DFT results

ferroelectric LN (space group No. 161), C incorporated on the O sublattice (CO); HSE06 hybrid DFT (remark: a further charge may be stable); highest stable charge q: 4 e; minimum stable charge state: -2 e
4-layer stack of H-MoTe2 in AbA BaB AbA BaB stacking, atomic planes listed from the bottom, A/B/C for anions and a/b/c for cations; optB86b-vdW (remark: not checked against measurements); lattice const. (fixed to the 1L value): 3.518 Å; binding energy per pair of adjacent layers: 26.14 meV/Å²; potential step (top vacuum minus bottom vacuum): 0.0 mV; out-of-plane dipole moment per unit area P_2D (positive upward): 0.000 pC/m
zinc-blende aluminium phosphide (space group No. 216), H incorporated on the P sublattice (HP), charge state +2, off-center H, free-carrier scattering neglected, defect concentration 1×10²⁰ cm⁻³; HSE06 (partly with r2SCAN force constants) + T-matrix and Boltzmann transport (remark: the same calculation in r2SCAN missed its lab check on dopants that give free carriers); mean phonon-defect scattering rate τ⁻¹ at 1 THz from the mass perturbation VM alone: 0.039 ns⁻¹; mean phonon-defect scattering rate τ⁻¹ at 1.5 THz from the mass perturbation VM alone: 0.20 ns⁻¹; mean phonon-defect scattering rate τ⁻¹ at 2 THz from the mass perturbation VM alone: 0.65 ns⁻¹; mean phonon-defect scattering rate τ⁻¹ at 3 THz from the mass perturbation VM alone: 3.7 ns⁻¹; mean phonon-defect scattering rate τ⁻¹ at 4 THz from the mass perturbation VM alone: 15 ns⁻¹; mean phonon-defect scattering rate τ⁻¹ at 6 THz from the mass perturbation VM alone: 59 ns⁻¹
Al₂O₃ (amorphous, surface OH: 7.2 nm⁻²), band of the Al-O stretch of OH bonded to Al (mixed with the bend of OH bonded to Al; the 3rd highest in wavenumber of 3 such; one mode per cell), cell covering 1.1 square nanometres; r2SCAN+rVV10 (remark: not checked against measurements; one small patch, and a learned potential made the glass; less sure, as it couples to atoms that were held); infrared band strength per cell for out-of-plane polarisation: 58 km/mol
YAl₃N₄ (space group No. 8), Mg incorporated on the Y sublattice (MgY), alloy with an ordered atomic arrangement; HSE06 hybrid DFT; nearest-neighbour Mg–N distance, charge state +1: 1.96 Å; off-center distance of the Mg dopant, charge state +1: 0.44 Å; nearest-neighbour Mg–N distance, charge state 0: 2.02 Å; off-center distance of the Mg dopant, charge state 0: 0.18 Å; nearest-neighbour Mg–N distance, charge state -1: 2.00 Å; off-center distance of the Mg dopant, charge state -1: 0.03 Å
monoclinic zirconium oxide, Ge incorporated on the Zr sublattice (GeZr), charge +1, spin 1/2, about C1 symmetry, nucleus: O with 3 Zr at 2.06 to 2.15 Å, 2.62 Å from the atom with the most spin; r2SCAN on HSE06 geometries (remark: in a test radical the isotropic part was over 25% off the all-electron value); a_iso(¹⁷O): -14.8 MHz; anisotropic part b of the ¹⁷O hyperfine interaction (A∥ = a_iso + 2b): -15.0 MHz
gas-phase ion-pair formation e⁻ + Si(OH)2(OMe) → Si(OH)2⁺ + OCH3⁻ + e⁻; CCSD(T)//ωB97X-D3(BJ) (remark: not checked against measurements); thermochemical onset at 0 K: 10.46 eV
reaction [Fe(H₂O)₆]³⁺ + C₂H₈N₂ ⇌ [Fe(C₂H₉N₂)(OH)(H₂O)₄]³⁺ + H₂O in aqueous solution, ligand, in any protonation state: ethylenediamine; ωB97M-V/SMD//B3LYP-D4 with no outer waters (remark: this method missed its lab check; the method's mean absolute error on like measurements is 8.1 log units); common logarithm of the equilibrium binding constant at 25 °C: 18.9; ΔG°_rxn(25 °C): -107.7 kJ/mol